With rev-vdW-DF2, we obtain for the reaction Rh(EtCp)(cod)* → Rh(cyclo[C(CHCH3)CHCHCHCH])(cod)* + H* on Rh(100) (cod: 1,5-cyclooctadiene) (remark: this method missed its lab check) an apparent activation energy relative to the gas-phase reactant of -1.73 eV.
With r2SCAN+rVV10//rev-vdW-DF2, we obtain for scission of surface-bound Ru(CH$_{2}$CHCHCH$_{2}$)(CO)$_{3}$ into surface-bound Ru(CO)$_{3}$ and CH$_{2}$CHCHCH$_{2}$ on Ru(0001) predosed with O to 10.1 atoms/nm² (surface cell area 1.59 nm²) (remark: the same calculation in rev-vdW-DF2 missed its lab check on clean surfaces' barriers; the barrier may be too high, as the path starts above the reactants' lowest state; only an estimate, as no saddle converged) an apparent activation energy relative to the gas-phase reactant of -1.07 eV and a TS energy shift, covered minus clean surface, gas-referenced of 3.44 eV.
Calculations on the reaction Ir(MeCp)(chd)* → Ir(cyclo[C(CH2)CHCHCHCH])(chd)* + H* on Ir(211) precovered with 7.7 O per nm² (1.82 nm² cell, chd: 1,3-cyclohexadiene) with r2SCAN+rVV10//rev-vdW-DF2 (remark: the same calculation in rev-vdW-DF2 missed its lab check on clean surfaces' barriers) yield an apparent activation energy relative to the gas-phase reactant of -2.14 eV.
With optB88-vdW//rev-vdW-DF2, we obtain for HCOOH* dissociation to HCOO* + H* on (CH$_{3}$)$_{3}$CN/Mo(321) with 3.0 (CH$_{3}$)$_{3}$CN species/nm² (surface cell area 1.67 nm²) (remark: the same calculation in rev-vdW-DF2 missed its lab check on clean surfaces' barriers; the layer has a lower arrangement that the search missed; counts from the reactant's rearranged layer; the search may have missed a lower arrangement of the layer; any barrier to entering the layer is left out) an apparent activation energy relative to the gas-phase reactant of -0.88 eV.
With rev-vdW-DF2, we obtain for the reaction Si$_{3}$H$_{8}$* → SiH$_{3}$SiH$_{2}$* + SiH$_{3}$* on Si-terminated TaSi$_{2}$(10$\bar{1}$2) whose surface already holds 3.9 N(CH$_{3}$)$_{2}$ per nm² (surface cell area 1.53 nm²) (remark: this method missed its lab check on clean surfaces' barriers; the surface itself rearranges; the layer rearranges into a higher form than its reference, and a lower one may exist; only an estimate, as no saddle converged) an apparent activation energy relative to the gas-phase reactant of 0.63 eV.
Calculations on the reaction Ni(iPr-dad)2* → Ni(CH3CH(CH3)NCHCHNC(CH3)CH3)(iPr-dad)* + H* on Al/Ni-terminated NiAl(110) precovered with 0.6 iPr-dad per nm² (1.64 nm² cell, iPr-dad: 1,4-diisopropyl-1,4-diazabutadiene) with optB88-vdW//rev-vdW-DF2 (remark: the same calculation in rev-vdW-DF2 missed its lab check on clean surfaces' barriers; any barrier to entering the layer is left out) yield an apparent activation energy relative to the gas-phase reactant of -0.71 eV.
With optB88-vdW//rev-vdW-DF2, we obtain for breakdown of Ru(CO)$_{4}$ already adsorbed on Al/Ru-terminated RuAl(110) into Ru(CO)$_{3}$* and CO* (remark: the same calculation in rev-vdW-DF2 missed its lab check; the barrier may be far too high, as the path may not begin at the reactant's lowest pose; it probably has a faster way to split; the saddle is mainly another motion than the bond's breaking; further bonds break past the saddle) an apparent activation energy relative to the gas-phase reactant of -4.49 eV.